Computed values

formula	symmetry	case	functional	remark	valence band maximum below the vacuum level [eV]
hafnium zirconate	P2₁, monoclinic	(001) surface plane, 15.6 Å film	PBE0@PBE	-	6.12
GaInSe₂	P3m1, trigonal	freestanding sheet, 4 layers	HSE06	doubtful	5.96
In5As4Sb	R3m	(11-20) surface, 8.7 Å film	LAK	-	5.07
tetragonal magnesium difluoride	-	(101) surface plane, 10.3 Å film	PBE	-	8.35